Computed values

[PBEsol] low-cristobalite beryllium difluoride(0 0 1) slab, t_film = 6.6 Å: ionization energy = 9.39 eV